LDA predicts that 3R-tantalum carbosulfide ((0001)-plane biaxial strain: +3%) has a density of states within about 0.2 eV of the Fermi level of 0.300 states/eV per atom.